Computed values

Q: What does r2SCAN meta-GGA give for BaMnGa2Ge (P4/mmm) ((100)-plane biaxial strain: -1.2%)?
A: The mean atomic volume is 20.4 Å³/atom.

Task: estimate the HSE06 hybrid DFT result for CrHfWN3 (P3m1) (remark: without LO-TO splitting).
Answer: maximum zone-center phonon frequency (no LO-TO splitting) 663 1/cm

Task: estimate the HSE06 hybrid DFT result for TiTa2Ir (P42/mmc) (remark: doubtful: it includes the strain energy of another functional's geometry).
Answer: E_form -0.63 eV per atom

Q: What does DFT (PBEsol) give for CdHgTe2 (P-4m2) (1 + 1 superlattice) (remark: doubtful)?
A: The lattice thermal conductivity in the c direction at room temperature is 1.736 W/m·K.

Task: estimate the TASK result for Mg2Cd2HgSe5 (Imm2).
Answer: average electron effective mass 0.22 m₀

Q: What does PET-OMat-S (machine-learned potential) give for TaZrCrMo3 (R3m) (with the lattice vectors of HfZrCrMo3)?
A: The minimum optical phonon frequency ω_min at the Γ point (imaginary modes negative) is 116.2 1/cm.

Task: estimate the DFT (PBEsol) result for LaZnCd (P63/mmc) (remark: doubtful: the cell and its end members may not have kept one structure).
Answer: enthalpy of mixing ΔH_mix from the P6/mmm end members LaCd2 and LaZn2 24.46 meV per atom

Task: estimate the HISS result for Cd3STeSe (Cm).
Answer: average electron effective mass 0.14 m₀

Q: What does HSE06 hybrid DFT give for Li3Nb2BiO9 (P-3m1)?
A: The calculated smallest direct gap is 3.616 eV.

Task: estimate the HISS result for Co4CuAgAl2 (Cmmm).
Answer: net magnetization 0.91 μB/atom

Q: What does r2SCAN meta-GGA give for ordered Ta2W0.5Mo0.5 (Amm2)?
A: The D_calc is 16.18 g/cc, the average nearest-neighbor distance ⟨d_NN⟩ is 2.737 Å, the lattice parameter a is 4.640 Å, the b-axis lattice constant is 3.245 Å, the c-axis lattice parameter is 13.68 Å and the mean bond length at the W site for 8-fold coordination is 2.790 Å.

Task: estimate the BEEF-vdW result for Sn3TeSe8 (R-3m) (+2.25% shear, axes [11-20] and [0001]).
Answer: strain energy per atom 0.110 meV per atom and shear stress 0.050 GPa

Task: estimate the r2SCAN meta-GGA result for CdZnSn2O6 (R3).
Answer: average electron effective mass 0.21 m₀

Q: What does DFT (PBEsol) give for ZrCoGa5 (P4/mmm)?
A: The density of states within about 0.2 eV of the Fermi energy is 0.378 states/eV per atom.

Task: estimate the r2SCAN+D3(BJ) result for NdHI2 (P6_3/mmc) (+2.25% shear, axes [11-20] and [0001]) (remark: doubtful: the cell isn't fully relaxed).
Answer: largest atomic spin magnetic moment 2.944 Bohr magnetons, strain energy per atom -16.16 meV per atom and shear stress 0.150 GPa

Task: estimate the HSE06 hybrid DFT result for Ti3Zn2Al (P2/m).
Answer: mean atomic volume 15.6 Å³/atom